Computed values

* V4Mo, (0001) film, about 9 Å thick ({111} on the underlying cubic axes): DFT (LDA) near-Fermi-level density of states (DOS, window half-width ≈ 0.2 eV) 1.515 states/eV per atom
* L21 MnCo2Al, Si substituting for Al, substitution level 1/8: DFT (r2SCAN) near-Fermi-level density of states (DOS, window half-width ≈ 0.4 eV) 0.628 states/eV per atom, spin polarization near the Fermi level 33.79 %, total magnetic moment per cell 33.61 μB, largest atomic spin magnetic moment 3.058 μB
* Co4Ag5Cu3 (P3m1): DFT-PBEsol lattice parameter a 2.672 Å, unit-cell parameter c 26.02 Å
* MnPdTe2 (R3m, #160): r2SCAN+rVV10 lattice parameter a 4.121 Å, unit-cell parameter c 20.89 Å, volumetric mass density 6.754 g/cm3, ⟨d_NN⟩ 2.672 Å, average spacing between adjacent layers 6.964 Å
* MoSi2-type Ti2Pd (I4/mmm), V substituting for Ti, 10% V: r2SCAN-L (remark: doubtful: the average over energy may be far from the value at the Fermi level itself, and can even change the other way) near-Fermi-level density of states (DOS, window half-width ≈ 0.4 eV) 0.868 states/eV per atom
* La6Co2Pd, (11-20) slab, t_film ≈ 14 Å, surface ∥ parent {10-10}_hex: hybrid DFT (HSE06) near-Fermi-level density of states (DOS, window half-width ≈ 0.2 eV) 0.884 states/eV per atom
* Ta5Nb4Pt (110) (P4/mmm, #123), 9.3 Å thick film: r2SCAN+SOC (remark: doubtful: it includes the strain energy of another functional's geometry) surface energy 2.37 J m⁻²
* GdPtSi (110) (I41md, #109), 11.6 Å thick film: DFT-PBEsol ⟨d_NN⟩ 2.552 Å, slab thickness d between the centres of the outermost atoms 10.07 Å, shortest interatomic contact 2.324 Å
* KEuPdO3 (100) (C2/m, #12), 6.3 Å thick film: DFT-PBEsol surface energy 0.60 J m⁻²
* CaMg5As4 (11-20) (P-3m1, #164), 8.6 Å thick film: hybrid DFT (HSE06) calculated minimum direct energy gap 1.517 eV
* cubic perovskite BZO, Co substituting for Zr, substitution level 1/8: DFT-PBEsol (remark: doubtful) total magnetic moment per cell 1 μB, largest atomic spin magnetic moment 0.751 μB
* Cs2TaClBr5 (I4mm, #107), Bi substituting for Ta, substitution level 1/4: HLE17 near-Fermi-level density of states (DOS, window half-width ≈ 0.4 eV) 0.664 states/eV per atom
* CaMgAl (P-62m), (10-10) surface, 6.8 Å film: hybrid DFT (HSE06) calculated band gap E_g 0.00 eV
* 6R-TaS2 (R3m), Te substituting for Ta (site 2 of 2), 1 in 8: TM (remark: doubtful: it includes the strain energy of another functional's geometry) substitution energy 4.83 eV
* ZrTi3Ge2 (100) (I4mm, #107), 7.4 Å thick film: HSEsol work function 3.85 eV
* BaCa2Au2 (I4/mmm), Cd substituting for Au, 1 in 10: DFT (r2SCAN) near-Fermi-level density of states (DOS, window half-width ≈ 0.4 eV) 0.763 states/eV per atom